{"compound": "cubic Ir", "space_group": "Fm-3m, no. 225", "system": "cleavage along a (111) plane decorated with F interstitials, 3.91 F per nm² or 1 per 4 primitive cells of the plane, neutral cell, cut between atomic planes 2.22 Å apart", "method": "RPBE on rescaled r²SCAN geometries", "remark": "not checked against measurements; may be of another magnetic state", "segregation energy per F atom from the bulk to the relaxed fracture surface (negative for an embrittler) [eV]": -6.78, "relaxed (W_sep − W_sep,pure)/W_sep,pure [%]": -100.0, "relaxed W_sep (total for the two surfaces) [J/m2]": -0.002}